We ran r²SCAN on LuMoO4Br (space group P-1) (+0.8% uniaxial strain along [001]) and found that its lowest optical phonon at the zone centre (negative if imaginary) is 51.46 cm⁻¹.
We ran r2SCAN+rVV10 on Lu2ScCo3C6 (space group C2) and found that its volume is 10.9 Å³ per atom.
When Lu2OSeF2 (space group R-3m) (biaxial ε_∥ = -1%, (11-20) plane) is calculated with GGA-PBEsol, the lowest optical phonon at the zone centre (negative if imaginary) is 54.52 cm⁻¹, the mean electronic relative permittivity is 5.111 and the long-wavelength refractive index (mean over directions) is 2.261.
When Au4H4SeS3 (space group Cm) (-2.4% biaxial (100) strain at constant perpendicular cell length) is calculated with r2SCAN+D3(BJ), the mean distance to the nearest neighbour is 1.695 Å, the shortest distance from Au to its first shell of neighbours is 2.300 Å and the longest distance from Au to its first shell of neighbours is 2.411 Å.
We ran PET-OMat-S (machine-learned potential) on GaPtLa2 (space group P4/mmm) (remark: without LO-TO splitting) and found that its highest zone-center phonon frequency is 114 cm⁻¹.
We ran GGA-PBEsol on MnWO4 (space group P-1) (on the lattice of CuWO4) and found that its lowest optical phonon at the zone centre (negative if imaginary) is 87.12 cm⁻¹.
When Mo2CoB2 (space group Immm) (+1% biaxial strain in the (001) plane) is calculated with PET-OMAD-S (machine-learned potential), the energy relative to the unstrained cell is 3.217 meV/atom and the mean in-plane stress, positive in tension is 5.102 GPa.
We ran GGA-PBEsol on Ba2Pd3 (space group Immm) and found that its density of states within about 0.2 eV of the Fermi level is 0.336 states/eV per atom, its shear modulus (Hill average) is 20.88 GPa, its Young's modulus (Hill average) is 56.40 GPa, its Poisson's ratio (Hill average) is 0.350, its longitudinal speed of sound in a polycrystal is 3.343 km/s and its transverse speed of sound in a polycrystal is 1.605 km/s.
When TiCdCu2S4 (space group I-42m) (-0.5% uniaxial deformation along [100]) is calculated with GGA-PBEsol (remark: without LO-TO splitting), the highest zone-center phonon frequency is 413 cm⁻¹.
We ran optB86b-vdW on In2ScYN4 (space group P4/mmm) (biaxial ε_∥ = +3.6%, (001) plane) (remark: doubtful) and found that its lowest optical phonon at the zone centre (negative if imaginary) is -171.7 cm⁻¹.
When NaLiAg2HfS4 (space group P-42m) is calculated with AM05, the mean electron effective mass is 0.47 electron masses.
We ran HISS+SOC on TiPtS2Se2 (space group C2/m) and found that its theoretical smallest direct gap is 1.030 eV.
When CdRb2Cl2Br2 (space group I4/mmm) is calculated with GGA-PBEsol, the lowest optical phonon at the zone centre (negative if imaginary) is 41.20 cm⁻¹, the mean electronic relative permittivity is 3.109, the long-wavelength refractive index (mean over directions) is 1.763 and the birefringence (extraordinary less ordinary index) is 0.003.
When ordered Rb2S0.5Se0.5 (space group P4/mmm) (biaxial ε_∥ = -0.5%, (001) plane) is calculated with GGA-PBEsol, the lowest optical phonon at the zone centre (negative if imaginary) is 48.71 cm⁻¹, the mean electronic relative permittivity is 3.346, the long-wavelength refractive index (mean over directions) is 1.829 and the birefringence (extraordinary less ordinary index) is 0.002.
We ran r2SCAN+SOC on Y2ZrIr3 (space group P-3m1) and found that its density of states within about 0.2 eV of the Fermi level is 0.619 states/eV per atom.
When IrCrO4 (space group Cmmm) is calculated with r²SCAN, the density of states within about 0.4 eV of the Fermi level is 0.319 states/eV per atom, the spin polarisation near the Fermi level is 20.01 %, the highest zone-centre vibration of the computed cell is 734.9 cm⁻¹ and the largest spin moment on one atom is 2.158 μB.